Simulation summary

A nearest-neighbor Sn_Si–Au_Si pair in elemental silicon (spin state with total moment 2 μB for defect charge +1 and 1 μB for defect charge 0) was studied in HSE06 (remark: the spin is unsure; such values missed their lab check), where its emission width at 0 K (electron capture at charge +1) equals 0.11 eV and its emission width at 0 K (hole capture at charge 0) equals 0.11 eV.
Within HISS, a Mn_Ge center in rutile germanium oxide (P42/mnm) (spin state with total moment 3 μB for defect charge 0 and 4 μB for defect charge -1) (remark: such values missed their lab check) is found to have an emission width at 0 K (electron capture at charge 0) of 0.75 eV and an emission width at 0 K (hole capture at charge -1) of 0.67 eV.
Within HSE06, a nearest-neighbor V_Ga–Zn_Ga pair in gallium mononitride (spin state with total moment 3 μB for defect charge -1 and 2 μB for defect charge -2) (remark: the spin is unsure; the pair isn't bound at some charges; such values missed their lab check) is found to have an emission width at 0 K (electron capture at charge -1) of 0.37 eV and an emission width at 0 K (hole capture at charge -2) of 0.33 eV.
A P_In center in indium monophosphide (spin state with total moment 0 μB for defect charge +2 and 1 μB for defect charge +1) was studied in HSE06 (remark: such values missed their lab check), where its emission width at 0 K (hole capture at charge +1) equals 0.23 eV.
A Mo_Cd center in cadmium(II) telluride (spin state with total moment 3 μB for defect charge +1 and 4 μB for defect charge 0) was studied in HISS (remark: such values missed their lab check), where its emission width at 0 K (electron capture at charge +1) equals 0.13 eV and its emission width at 0 K (hole capture at charge 0) equals 0.14 eV.
Within r2SCAN, a nearest-neighbor W_Hf–Si_Hf pair in monoclinic hafnium dioxide (M_tot = 1 μ_B at q = +1, M_tot = 2 μ_B at q = 0, metastable state at q = +1) (remark: such values missed their lab check) is found to have an emission width at 0 K (electron capture at charge +1) of 0.51 eV.
Within HSE06, Tc on Al's site in alpha-Al2O3 (R-3c) (net spin 2 μB at charge +2 and 3 μB at charge +1) (remark: such values missed their lab check) is found to have an emission width at 0 K (electron capture at charge +2) of 0.77 eV.
A V_B center in hexagonal boron nitride (spin state with total moment 1 μB for defect charge 0 and 2 μB for defect charge -1) was studied in DD-r2SCAN (remark: may be a broken-symmetry spin state; such values missed their lab check), where its emission width at 0 K (electron capture at charge 0) equals 0.52 eV and its emission width at 0 K (hole capture at charge -1) equals 0.52 eV.
Within HSE06, a Mg_Ti center in anatase (titanium(IV) oxide) (spin state with total moment 2 μB for defect charge +2 and 1 μB for defect charge +1) (remark: the same atoms are lower as another defect; such values missed their lab check) is found to have an emission width at 0 K (electron capture at charge +2) of 0.65 eV.
Within DD-r2SCAN, Nb on C's site in C (Fd-3m) (net spin 0 μB at charge +1 and 1 μB at charge 0) (remark: such values missed their lab check) is found to have an emission width at 0 K (electron capture at charge +1) of 0.19 eV.
Within r2SCAN, a nearest-neighbor V_C–P_C pair in 4H-carborundum (P63mc) (one C(h) and one C(k) site, total magnetic moment 1 μB in charge state +2 and 0 μB in charge state +1, metastable configuration for charge +2) (remark: such values missed their lab check) is found to have an emission width at 0 K (electron capture at charge +2) of 0.38 eV.
A nearest-neighbor Cu_i–B_Si pair in quartz (silicon(IV) oxide) (P3221) (M_tot = 1 μ_B at q = -1, M_tot = 0 μ_B at q = -2, metastable state at q = -1) was studied in DD-r2SCAN (remark: it has rearranged away from the named sites; one charge is never the lowest (negative U); such values missed their lab check), where its emission width at 0 K (electron capture at charge -1) equals 0.54 eV and its emission width at 0 K (hole capture at charge -2) equals 0.54 eV.